formula & symmetry & system & theory & lowest plasmon energy for the most conductive or the average polarisation [eV] \\
\hline
Sc$_{3}$ZnC (scandium zinc carbide) & Pm$\bar{3}$m, no. 221 & wavelength: 633, thickness: 10 & r2SCAN, for the best-conducting or the mean polarisation & 14.17 \\